hybrid DFT (HSE06) gives CuAuCdGeS3Te (P1) (at 1 GPa) an atomic volume of 22.9 Å^3/atom.